Computed values

2×2 Ga adatom structure of clean GaN(0001), reaction N2H4(g) → NH2* + NH2* (dissociative adsorption; NH2 goes to the Ga rest atom and NH2 to the Ga adatom) at an adatom and the nearest rest atom (bare Ga and bare Ga), 1.05 nm² simulation cell / r2SCAN+rVV10 / length of the new N-Ga bond in the product (shorter of two): 1.85 Å / length of the new N-Ga bond in the product (longer of two): 1.95 Å